When Ge substituting for Al (next to 6 Ag, 7 Al and 1 Y) in YAg5Al7 [C2] (1 in 14) is calculated with MVS, the N(E) within ~0.4 eV of EF is 0.229 states/eV per atom.
When InAg₂Ca [P6₃/mmc] is calculated with DFT-HSE06, the calculated energy gap is 0.00 eV.
We ran DFT-r2SCAN on vanadium on the Sn site in SnNbS₂Se₂ [P-3m1] (1 out of 4) and found that its N(E) within ~0.4 eV of EF is 0.361 states/eV per atom and its largest on-site spin moment is 1.590 μB.
When Ga₂V₂Nb [C2/m] is calculated with DFT-r2SCAN, the unit-cell parameter a is 9.013 Å, the unit-cell edge length b is 3.400 Å, the length of lattice vector c is 6.581 Å, the mass density is 7.462 g/cm3, the mean NN distance is 2.641 Å and the cell angle beta (conventional cell) is 132.5 degrees.
We ran DFT-PBEsol on Co2Pt3Ni [P-3m1] and found that its K0 is 252 GPa.
We ran DFT-r2SCAN on a (110)-oriented film of PdCoTiZr (around 8 Å in thickness, indices relative to the ordered structure's axes, outermost Co exchanged for Ir) and found that its N(E) within ~0.2 eV of EF is 0.786 states/eV per atom.
When a two-dimensional (2D) nanosheet of Po₃Bi₂ [R-3m] (N = 3 layers) is calculated with r²SCAN+D3(BJ), the VBM depth below vacuum is 4.81 eV.
We ran DFT-PBEsol on Bi₂SeO₆ [Ccce] and found that its volume per atom is 13.8 Å³/atom.
We ran DFT-HSE06 on a neutral Pb vacancy (site 2 of 4) in Pb8S4Se3Te [P-1] (32-atom cell, from the pure elements) (remark: doubtful: it includes the strain energy of another functional's geometry) and found that its formation energy E_f is 2.56 eV.
We ran DFT-HSE06 on a (11-20)-oriented OsRuSrO₆ surface [P312] (10.5-Å-thick slab) (remark: doubtful) and found that its largest on-site spin moment is 0.994 μB.
We ran r²SCAN+rVV10 on Ni₂FeRhO₆ [R3] and found that its largest on-site spin moment is 3.868 μB.
We ran DFT-r2SCAN on the (100) surface of Sc5Fe [C2/m] (15.3 Å film) and found that its electron work function is 3.10 eV.